{"formula": "Ni4CoRu3", "sg": "P2/m", "case": "Pt_Ni defect (next to 4 Ni and 8 Ru), 1 in 16", "xc": "GGA-PBEsol", "electronic density of states near the Fermi level (within about 0.4 eV) [states/eV per atom]": 1.423, "spin polarization around the Fermi energy [%]": -17.17, "total magnetic moment per cell [Bohr magnetons]": 12.17, "maximum atom-resolved spin moment [Bohr magnetons]": 1.765}
{"formula": "Nb2TaN3", "sg": "P-6m2", "case": "C_N defect (next to 3 Nb and 3 Ta), 8.33% C", "xc": "PW91", "remark": "doubtful", "electronic density of states near the Fermi level (within about 0.4 eV) [states/eV per atom]": 0.204}
{"formula": "PbCaTa2O6", "sg": "I-42m", "xc": "r²SCAN", "electronic density of states near the Fermi level (within about 0.4 eV) [states/eV per atom]": 0.339}
{"formula": "Hf2Zr2NbN5", "sg": "R3m", "xc": "r2SCAN+SOC", "electronic density of states near the Fermi level (within about 0.4 eV) [states/eV per atom]": 0.323}
{"formula": "B2 IrAl", "sg": "Pm-3m", "xc": "rev-vdW-DF2", "remark": "doubtful", "electronic density of states near the Fermi level (within about 0.4 eV) [states/eV per atom]": 0.255}
{"formula": "B20 NiSi", "sg": "P213", "case": "neutral Ni vacancy, 32-atom cell", "xc": "GGA-PBE", "electronic density of states near the Fermi level (within about 0.4 eV) [states/eV per atom]": 0.374}
{"formula": "V3NbO8", "sg": "Cmmm", "case": "neutral O_i defect, 24-atom cell", "xc": "GGA-PBEsol", "electronic density of states near the Fermi level (within about 0.4 eV) [states/eV per atom]": 0.397, "spin polarization around the Fermi energy [%]": 63.90, "total magnetic moment per cell [Bohr magnetons]": 5.976, "maximum atom-resolved spin moment [Bohr magnetons]": 0.950}
{"formula": "FeI2", "case": "2D slab, under +0.5% of biaxial strain in its plane", "xc": "GGA-PBE", "remark": "not the ground state", "electronic density of states near the Fermi level (within about 0.4 eV) [states/eV per atom]": 0.943, "spin polarization around the Fermi energy [%]": -91.15, "maximum atom-resolved spin moment [Bohr magnetons]": 3.402}
{"formula": "WReCo2P2", "sg": "Pmn21", "xc": "GGA-PBE", "electronic density of states near the Fermi level (within about 0.4 eV) [states/eV per atom]": 0.701}
{"formula": "W3NbSe8", "sg": "Pmm2", "case": "neutral V_Se defect (site 1 of 4), 24-atom cell", "xc": "GFN1-xTB (tight binding)", "electronic density of states near the Fermi level (within about 0.4 eV) [states/eV per atom]": 0.457}
{"formula": "GeSi3C3Sn", "sg": "P3m1", "case": "neutral Cu_i defect, 32-atom cell", "xc": "GGA-PBEsol", "electronic density of states near the Fermi level (within about 0.4 eV) [states/eV per atom]": 0.152}
{"formula": "Au2In3CuNi6", "sg": "Pmm2", "xc": "GGA-PBEsol", "electronic density of states near the Fermi level (within about 0.4 eV) [states/eV per atom]": 0.681}